Computed values

Compound; Space group; Theory; Remark; Calculated band-gap energy [eV]
Pb₂DyUS₆; No. 146; HSE06; 4f levels left out; 2.18
Ti₂VS₆; No. 2; HSE06; -; 0.47
TiPd₅Au₄; No. 12; HSE06; -; 0.00
C₆H₁₀N₂O₄; No. 72; HSE06; -; 2.30
CaMnTeO₆; No. 149; HSE06; -; 4.23
C8H8Cu2Mo4N4O13; P-1; HSE06; -; 1.86
ordered Mg₁.₅Zn₀.₅Ag; No. 123; r2SCAN; -; 0.00
NaCaCrH₆; No. 216; HSE06; -; 4.66
SbB3O6; C2; GW (G0W0@r²SCAN); -; 6.56
Mg₃FeAl₈Si₁₀O₃₆; No. 5; HSE06; -; 4.23
Y₂CoCuGe₄; No. 38; r2SCAN; -; 0.00
Tl₃WO₇; No. 63; HSE06; -; 0.00